{"formula": "HfCo₂B₂", "sg": "#139", "xc": "DFT (PBEsol)", "formation energy [eV per atom]": -0.8}
{"formula": "BaCuSi", "sg": "#129", "xc": "WC", "density of states within about 0.4 eV of the Fermi level [states/eV per atom]": 0.559}
{"formula": "CsNaPbF₆", "sg": "#149", "case": "neutral H in an interstitial position (Hᵢ), cell size N_atoms = 27", "xc": "r2SCAN+rVV10", "remark": "doubtful", "calculated widest gap near the Fermi level [eV]": 2.947}
{"formula": "ordered Ga₀.₁₂₅Al₀.₈₇₅Sb₀.₅As₀.₅", "sg": "#25", "xc": "HSE06 hybrid DFT", "calculated band gap [eV]": 1.3}
{"formula": "Y₂Pd₄GaGe₃", "sg": "#21", "case": "Bi on the Ge site (BiGe) (4-fold site), 1 in every 9 substituted", "xc": "r2SCAN meta-GGA", "density of states within about 0.4 eV of the Fermi level [states/eV per atom]": 0.481}
{"formula": "BaSr₅O₆", "sg": "#12", "xc": "r2SCAN meta-GGA", "remark": "doubtful", "hole mass (harmonic mean over directions) [m_e]": 1.168}
{"formula": "NaIrS₂ (101̄0)", "sg": "#164", "case": "6.3 Å thin film", "xc": "HSEsol", "calculated smallest direct gap [eV]": 1.031}
{"formula": "ordered In₀.₇₅Ga₀.₂₅Se₀.₅S₀.₅", "sg": "#6", "case": "neutral In-on-Ga antisite (InGa) (next to 1 In and 3 S), 32-atom simulation cell, with respect to the elemental phases", "xc": "r2SCAN+rVV10", "remark": "doubtful: it includes the strain energy of another functional's geometry", "formation energy [eV]": -0.1}
{"formula": "SnGeS₃", "sg": "#14", "case": "Bi on the S site (BiS) (site 2 of 3), 1 in every 24 substituted", "xc": "DFT-LDA", "net spin moment of the cell [μB]": 1, "largest spin moment on one atom [μB]": 0.686}
{"formula": "AuHgS", "sg": "#12", "xc": "SCAN+rVV10", "remark": "doubtful: it includes the strain energy of another functional's geometry", "formation energy [eV per atom]": -0.2}
{"formula": "monoclinic Cu₂SnS₃", "case": "Ni on the Cu site (NiCu) (site 2 of 2), 1 in every 12 substituted", "xc": "HSE06 hybrid DFT", "substitution energy [eV]": -0.1}
{"formula": "Ta3W3Mo2", "sg": "Amm2", "xc": "DFT (PBEsol)", "density of states within about 0.4 eV of the Fermi level [states/eV per atom]": 0.558}
{"formula": "Mo2SSeTe2", "sg": "Pm", "case": "neutral S-on-Mo antisite (next to 1 S, 1 Se and 4 Te), 36-atom cell", "xc": "DSH", "calculated gap between filled and empty levels [eV]": 0.366, "net spin moment of the cell [μB]": 2, "largest spin moment on one atom [μB]": 0.616}
{"formula": "chalcopyrite CuAlTe₂", "case": "Re on the Cu site (ReCu), 1 in every 10 substituted", "xc": "AM05", "net spin moment of the cell [μB]": 1.998, "largest spin moment on one atom [μB]": 1.083}
{"formula": "ordered Cr₂In₀.₅Al₀.₅C (112̄0)", "sg": "#187", "case": "5.7 Å thin film", "xc": "DFT (PBEsol)", "mean distance to the nearest neighbour [Å]": 2.090, "distance between the film's outermost nuclei [Å]": 4.815, "shortest distance between two atoms [Å]": 1.871}
{"formula": "LaYIn₆", "sg": "#123", "case": "K on the La site (KLa), 1 in every 4 substituted", "xc": "r2SCAN+SOC", "density of states within about 0.4 eV of the Fermi level [states/eV per atom]": 0.449}
{"formula": "Zr₅Ge₃", "sg": "#193", "case": "Cr on the Ge site (CrGe), dopant: Cr, 8.33%", "xc": "r2SCAN meta-GGA", "lattice constant a [Å]": 8.063, "lattice constant c [Å]": 5.644, "mean distance from the doped site to its 11 nearest neighbours [Å]": 2.896, "change in volume per atom [%]": -0.013}
{"formula": "MgRhSi2", "sg": "Cmcm", "case": "(010) surface, 4.5 Å film", "xc": "DFT (PBEsol)", "surface energy [J/m²]": 1.4}
{"formula": "TiNbSb", "sg": "#129", "xc": "vdW-DF3-opt2", "remark": "doubtful: it includes the strain energy of another functional's geometry", "formation energy [eV per atom]": -0.3}
{"formula": "CaH₁₂O₆Cl₂", "sg": "#150", "case": "neutral interstitial H (Hᵢ), cell size N_atoms = 42", "xc": "DFT (PBEsol)", "remark": "doubtful: the cell's symmetry or starting geometry may have kept it from a lower structure", "largest shift of a host atom [Å]": 0.556}
{"formula": "BaPb₃", "sg": "#166", "xc": "r2SCAN meta-GGA", "lattice constant a [Å]": 7.391, "lattice constant c [Å]": 26.11, "density [g/cm³]": 9.183, "mean distance to the nearest neighbour [Å]": 3.380, "shortest distance between two atoms [Å]": 3.164, "measured": "a = 7.287, c = 25.77 Å (hR9), density = 9.62 g/cm³ (Mg3In type, single crystal, X-ray density, single-crystal X-ray diffraction)"}
{"formula": "ordered Ba₀.₅Ca₀.₅NiSi", "sg": "#99", "case": "Lu on the Ba site (LuBa), 1 in every 4 substituted", "xc": "rev-vdW-DF2", "density of states within about 0.4 eV of the Fermi level [states/eV per atom]": 0.704}
{"formula": "AgGa₂Al₅", "sg": "#12", "case": "Cu on the Ag site (CuAg), 1 in every 4 substituted", "xc": "r2SCAN meta-GGA", "lattice constant a [Å]": 7.903, "lattice constant b [Å]": 8.113, "lattice constant c [Å]": 5.610, "mean distance from the doped site to its 12 nearest neighbours [Å]": 2.779, "change in volume per atom [%]": -1.515}
{"formula": "Ba₄Ag₂Ga", "sg": "#166", "case": "neutral Ga monovacancy (VGa), cell size N_atoms = 28", "xc": "r2SCAN meta-GGA", "density of states within about 0.4 eV of the Fermi level [states/eV per atom]": 0.768}